ditungsten carbide in P$\bar{3}$1m, vacancy-mediated Mn diffusion, occupying the W lattice site, associated with a missing W atom; optB86b-vdW on r²SCAN geometries (remark: the same calculation in r2SCAN missed its lab check; a lower path may be missing); activation energy of diffusion at a fixed vacancy concentration 2.42 eV
RhAl in Pm-3m, Ge migration by the vacancy mechanism, on Al's site, paired with a vacancy of Al; PBEsol on r²SCAN geometries (remark: the same calculation in r2SCAN missed its lab check; an upper bound); activation energy of diffusion at a fixed vacancy concentration 1.86 eV